First-principles data

Co3PdSb4 (#194) (double counting: fixed, kelvin: 600) was studied in PBEsol+DMFT at 600 K with a fixed double counting, paramagnetic, where its DMFT bandgap E_g in the PM phase equals 0.0 eV, its correlation-induced mass enhancement calculated with DMFT equals 1.30, its Sommerfeld constant per formula unit calculated within DMFT equals 13.9 mJ/(mol K²), its DMFT long-time local moment along one axis in the paramagnetic state, maximum over sites equals 0.20 Bohr magnetons and its largest single-axis instantaneous local moment from dynamical mean-field theory equals 1.38 Bohr magnetons.
CoNiB (#69) (double counting: fixed, bands: r2scan, kelvin: 600) was studied in r2SCAN+DMFT at 600 K with a fixed double counting, paramagnetic, where its DMFT bandgap E_g in the PM phase equals 0.0 eV, its DMFT long-time local moment along one axis in the paramagnetic state, maximum over sites equals 0.30 Bohr magnetons and its largest single-axis instantaneous local moment from dynamical mean-field theory equals 1.45 Bohr magnetons.
Co3Rh5 (P-4m2) (double counting: fixed, bands: r2scan, kelvin: 600) was studied in r2SCAN+DMFT at 600 K with a fixed double counting, paramagnetic, where its DMFT bandgap E_g in the PM phase equals 0.0 eV.
Within PBEsol+DMFT at 600 K, paramagnetic, Ru2OsO6 (#136) (double counting: following, bands: pbesol, kelvin: 600) is found to have a DMFT bandgap E_g in the PM phase of 0.0 eV, a correlation-induced mass enhancement calculated with DMFT of 1.20, a Sommerfeld constant per formula unit calculated within DMFT of 19.2 mJ/(mol K²), a DMFT long-time local moment along one axis in the paramagnetic state, maximum over sites of 0.30 Bohr magnetons and a largest single-axis instantaneous local moment from dynamical mean-field theory of 1.46 Bohr magnetons.
Nb4Fe2Ge (#191) (double counting: fixed, bands: r2scan, kelvin: 600) was studied in r2SCAN+DMFT at 600 K with a fixed double counting, paramagnetic, where its DMFT bandgap E_g in the PM phase equals 0.0 eV, its correlation-induced mass enhancement calculated with DMFT equals 1.30, its Sommerfeld constant per formula unit calculated within DMFT equals 24.1 mJ/(mol K²), its DMFT long-time local moment along one axis in the paramagnetic state, maximum over sites equals 0.40 Bohr magnetons and its largest single-axis instantaneous local moment from dynamical mean-field theory equals 1.84 Bohr magnetons.
Ti3Mo2Mn4Al3C6 (Cmcm) (double counting: fixed, bands: r2scan, kelvin: 600) was studied in r2SCAN+DMFT at 600 K with a fixed double counting, paramagnetic, where its DMFT bandgap E_g in the PM phase equals 0.0 eV, its DMFT long-time local moment along one axis in the paramagnetic state, maximum over sites equals 0.59 Bohr magnetons and its largest single-axis instantaneous local moment from dynamical mean-field theory equals 2.03 Bohr magnetons.
L10 FeNi (#123) was studied in r2SCAN+DMFT at 600 K with a fixed double counting, paramagnetic, where its DMFT bandgap E_g in the PM phase equals 0.0 eV, its largest single-axis instantaneous local moment from dynamical mean-field theory equals 2.47 Bohr magnetons and its DMFT long-time local moment along one axis in the paramagnetic state, maximum over sites equals 2.00 Bohr magnetons.
TiVMn3Sn (P3m1) (double counting: fixed, bands: pbesol, kelvin: 600) was studied in PBEsol+DMFT at 600 K with a fixed double counting, paramagnetic, where its DMFT bandgap E_g in the PM phase equals 0.0 eV, its correlation-induced mass enhancement calculated with DMFT equals 1.79, its Sommerfeld constant per formula unit calculated within DMFT equals 26.8 mJ/(mol K²), its DMFT long-time local moment along one axis in the paramagnetic state, maximum over sites equals 0.96 Bohr magnetons and its largest single-axis instantaneous local moment from dynamical mean-field theory equals 2.15 Bohr magnetons.
LiMnC (#129) (double counting: fixed, bands: pbesol, kelvin: 600) was studied in PBEsol+DMFT at 600 K with a fixed double counting, paramagnetic, where its DMFT bandgap E_g in the PM phase equals 0.0 eV, its correlation-induced mass enhancement calculated with DMFT equals 2.46, its Sommerfeld constant per formula unit calculated within DMFT equals 20.1 mJ/(mol K²), its DMFT long-time local moment along one axis in the paramagnetic state, maximum over sites equals 1.00 Bohr magnetons and its largest single-axis instantaneous local moment from dynamical mean-field theory equals 2.14 Bohr magnetons.
Ta2Mn3Fe (Amm2) was studied in PBEsol+DMFT at 600 K with a fixed double counting, paramagnetic, where its DMFT bandgap E_g in the PM phase equals 0.0 eV, its correlation-induced mass enhancement calculated with DMFT equals 1.79, its Sommerfeld constant per formula unit calculated within DMFT equals 51.2 mJ/(mol K²), its largest single-axis instantaneous local moment from dynamical mean-field theory equals 2.32 Bohr magnetons and its DMFT long-time local moment along one axis in the paramagnetic state, maximum over sites equals 1.13 Bohr magnetons.
Within r2SCAN+DMFT at 600 K with a fixed double counting, paramagnetic, Nb3Mn3ZnSi2 (#190) is found to have a DMFT bandgap E_g in the PM phase of 0.0 eV and a largest single-axis instantaneous local moment from dynamical mean-field theory of 2.19 Bohr magnetons.
Within PBEsol+DMFT at 600 K with J = 0.78 eV and a fixed double counting, paramagnetic, Cr3Ga (#223) (j: 0.78, double counting: fixed, bands: pbesol, kelvin: 600) is found to have a DMFT bandgap E_g in the PM phase of 0.0 eV, a DMFT long-time local moment along one axis in the paramagnetic state, maximum over sites of 3.79 Bohr magnetons and a largest single-axis instantaneous local moment from dynamical mean-field theory of 3.98 Bohr magnetons.
Within r2SCAN+DMFT at 600 K with J = 0.9 eV and a fixed double counting, paramagnetic, TiNbMn4 (#186) (j: 0.9, double counting: fixed, bands: r2scan, kelvin: 600) is found to have a DMFT bandgap E_g in the PM phase of 0.0 eV, a DMFT long-time local moment along one axis in the paramagnetic state, maximum over sites of 1.34 Bohr magnetons and a largest single-axis instantaneous local moment from dynamical mean-field theory of 2.51 Bohr magnetons.
Ta2V6Ru16ZnGe7 (Fm-3m) (double counting: fixed, bands: r2scan, kelvin: 600) was studied in r2SCAN+DMFT at 600 K with a fixed double counting, paramagnetic, where its DMFT bandgap E_g in the PM phase equals 0.0 eV, its DMFT long-time local moment along one axis in the paramagnetic state, maximum over sites equals 0.82 Bohr magnetons and its largest single-axis instantaneous local moment from dynamical mean-field theory equals 1.92 Bohr magnetons.
Within PBEsol+DMFT at 600 K with a fixed double counting, paramagnetic, Zr6CoIn2 (#189) is found to have a DMFT bandgap E_g in the PM phase of 0.0 eV, a correlation-induced mass enhancement calculated with DMFT of 1.02, a Sommerfeld constant per formula unit calculated within DMFT of 34.7 mJ/(mol K²), a largest single-axis instantaneous local moment from dynamical mean-field theory of 1.45 Bohr magnetons and a DMFT long-time local moment along one axis in the paramagnetic state, maximum over sites of 0.09 Bohr magnetons.
L10 FePd (double counting: fixed, bands: r2scan, kelvin: 600) was studied in r2SCAN+DMFT at 600 K with a fixed double counting, paramagnetic, where its DMFT bandgap E_g in the PM phase equals 0.0 eV, its DMFT long-time local moment along one axis in the paramagnetic state, maximum over sites equals 2.71 Bohr magnetons and its largest single-axis instantaneous local moment from dynamical mean-field theory equals 2.88 Bohr magnetons.
Fe5Ni5Si6 (#38) (j: 0.6, double counting: fixed, bands: r2scan, kelvin: 600) was studied in r2SCAN+DMFT at 600 K with J = 0.6 eV and a fixed double counting, paramagnetic, where its DMFT bandgap E_g in the PM phase equals 0.0 eV, its DMFT long-time local moment along one axis in the paramagnetic state, maximum over sites equals 0.63 Bohr magnetons and its largest single-axis instantaneous local moment from dynamical mean-field theory equals 1.75 Bohr magnetons.
Within PBEsol+DMFT at 600 K with a fixed double counting, paramagnetic, CaMn4Al6Si2 (#71) (double counting: fixed, bands: pbesol, kelvin: 600) is found to have a DMFT bandgap E_g in the PM phase of 0.0 eV, a correlation-induced mass enhancement calculated with DMFT of 3.20, a Sommerfeld constant per formula unit calculated within DMFT of 74.9 mJ/(mol K²), a DMFT long-time local moment along one axis in the paramagnetic state, maximum over sites of 1.66 Bohr magnetons and a largest single-axis instantaneous local moment from dynamical mean-field theory of 2.47 Bohr magnetons.
Fe3C4H6S3 (#12) (double counting: fixed, bands: pbesol, kelvin: 600) was studied in PBEsol+DMFT at 600 K with a fixed double counting, paramagnetic, where its DMFT bandgap E_g in the PM phase equals 0.0 eV, its correlation-induced mass enhancement calculated with DMFT equals 2.19, its Sommerfeld constant per formula unit calculated within DMFT equals 23.2 mJ/(mol K²), its DMFT long-time local moment along one axis in the paramagnetic state, maximum over sites equals 1.08 Bohr magnetons and its largest single-axis instantaneous local moment from dynamical mean-field theory equals 2.21 Bohr magnetons.
Within r2SCAN+DMFT at 600 K with a fixed double counting, paramagnetic, NiPdCu2 (#123) (double counting: fixed, bands: r2scan, kelvin: 600) is found to have a DMFT bandgap E_g in the PM phase of 0.0 eV, a DMFT long-time local moment along one axis in the paramagnetic state, maximum over sites of 0.28 Bohr magnetons and a largest single-axis instantaneous local moment from dynamical mean-field theory of 0.96 Bohr magnetons.
MoPd5Te (#123) (double counting: fixed, bands: r2scan, kelvin: 600) was studied in r2SCAN+DMFT at 600 K with a fixed double counting, paramagnetic, where its DMFT bandgap E_g in the PM phase equals 0.0 eV, its correlation-induced mass enhancement calculated with DMFT equals 1.38, its DMFT long-time local moment along one axis in the paramagnetic state, maximum over sites equals 0.92 Bohr magnetons and its largest single-axis instantaneous local moment from dynamical mean-field theory equals 2.05 Bohr magnetons.
V2Al5C5 (#194) (u: 4.4, j: 0.49, double counting: fixed, bands: r2scan, kelvin: 600) was studied in r2SCAN+DMFT at 600 K with U = 4.4 eV, J = 0.49 eV and a fixed double counting, paramagnetic, where its DMFT bandgap E_g in the PM phase equals 0.0 eV, its DMFT long-time local moment along one axis in the paramagnetic state, maximum over sites equals 0.73 Bohr magnetons and its largest single-axis instantaneous local moment from dynamical mean-field theory equals 1.90 Bohr magnetons.
γ′-TaCo3 (double counting: fixed, bands: r2scan, kelvin: 600) was studied in r2SCAN+DMFT at 600 K with a fixed double counting, paramagnetic, where its DMFT bandgap E_g in the PM phase equals 0.0 eV, its correlation-induced mass enhancement calculated with DMFT equals 1.40, its Sommerfeld constant per formula unit calculated within DMFT equals 8.7 mJ/(mol K²), its long-time local moment from DMFT equals 0.20 Bohr magnetons and its largest single-axis instantaneous local moment from dynamical mean-field theory equals 1.40 Bohr magnetons.
Within r2SCAN+DMFT at 600 K with U = 6.9 eV and a fixed double counting, paramagnetic, Co3Pt (#221) (u: 6.9, double counting: fixed, bands: r2scan, kelvin: 600) is found to have a DMFT bandgap E_g in the PM phase of 0.0 eV, a DMFT long-time local moment along one axis in the paramagnetic state, maximum over sites of 0.80 Bohr magnetons and a largest single-axis instantaneous local moment from dynamical mean-field theory of 1.61 Bohr magnetons.
Within r2SCAN+DMFT at 600 K with a fixed double counting, paramagnetic, Hf8CrB18 (#166) (double counting: fixed, bands: r2scan, kelvin: 600) is found to have a DMFT bandgap E_g in the PM phase of 0.0 eV, a long-time local moment from DMFT of 1.27 Bohr magnetons and an instantaneous local moment from dynamical mean-field theory of 2.3 Bohr magnetons.
NbMn6Al6Si8 (I4/mmm) (u: 6.6, double counting: fixed, bands: pbesol, kelvin: 600) was studied in PBEsol+DMFT at 600 K with U = 6.6 eV and a fixed double counting, paramagnetic, where its DMFT bandgap E_g in the PM phase equals 0.0 eV, its correlation-induced mass enhancement calculated with DMFT equals 1.23, its Sommerfeld constant per formula unit calculated within DMFT equals 5.2 mJ/(mol K²), its DMFT long-time local moment along one axis in the paramagnetic state, maximum over sites equals 0.11 Bohr magnetons and its largest single-axis instantaneous local moment from dynamical mean-field theory equals 1.77 Bohr magnetons.
Within PBEsol+DMFT at 600 K with a fixed double counting, paramagnetic, LiV4TlC42S8 (#143) (double counting: fixed, bands: pbesol, kelvin: 600) is found to have a DMFT bandgap E_g in the PM phase of 0.0 eV, a correlation-induced mass enhancement calculated with DMFT of 1.54, a Sommerfeld constant per formula unit calculated within DMFT of 42.0 mJ/(mol K²), a DMFT long-time local moment along one axis in the paramagnetic state, maximum over sites of 0.49 Bohr magnetons and a largest single-axis instantaneous local moment from dynamical mean-field theory of 1.84 Bohr magnetons.
V3Zn2N (#213) (double counting: fixed, bands: pbesol, kelvin: 600) was studied in PBEsol+DMFT at 600 K with a fixed double counting, paramagnetic, where its DMFT bandgap E_g in the PM phase equals 0.0 eV, its correlation-induced mass enhancement calculated with DMFT equals 1.30, its Sommerfeld constant per formula unit calculated within DMFT equals 5.7 mJ/(mol K²), its DMFT long-time local moment along one axis in the paramagnetic state, maximum over sites equals 0.11 Bohr magnetons and its largest single-axis instantaneous local moment from dynamical mean-field theory equals 1.85 Bohr magnetons.
MoMn5C3 (#8) (double counting: fixed, bands: pbesol, kelvin: 600) was studied in PBEsol+DMFT at 600 K with a fixed double counting, paramagnetic, where its DMFT bandgap E_g in the PM phase equals 0.0 eV, its correlation-induced mass enhancement calculated with DMFT equals 2.45, its Sommerfeld constant per formula unit calculated within DMFT equals 82.7 mJ/(mol K²), its DMFT long-time local moment along one axis in the paramagnetic state, maximum over sites equals 1.26 Bohr magnetons and its largest single-axis instantaneous local moment from dynamical mean-field theory equals 2.30 Bohr magnetons.
Within PBEsol+DMFT at 600 K with a fixed double counting, paramagnetic, Cr3TeSe2 (Cmcm) is found to have a DMFT bandgap E_g in the PM phase of 0.0 eV, a largest single-axis instantaneous local moment from dynamical mean-field theory of 4.15 Bohr magnetons and a DMFT long-time local moment along one axis in the paramagnetic state, maximum over sites of 4.02 Bohr magnetons.
Co4GaGe3 (#146) was studied in r2SCAN+DMFT at 600 K with a fixed double counting, paramagnetic, where its DMFT bandgap E_g in the PM phase equals 0.0 eV, its largest single-axis instantaneous local moment from dynamical mean-field theory equals 1.38 Bohr magnetons and its DMFT long-time local moment along one axis in the paramagnetic state, maximum over sites equals 0.26 Bohr magnetons.
Within r2SCAN+DMFT at 600 K with a fixed double counting, paramagnetic, MnFe4N5 (#82) (double counting: fixed, bands: r2scan, kelvin: 600) is found to have a DMFT bandgap E_g in the PM phase of 0.0 eV, a DMFT long-time local moment along one axis in the paramagnetic state, maximum over sites of 0.78 Bohr magnetons and a largest single-axis instantaneous local moment from dynamical mean-field theory of 2.07 Bohr magnetons.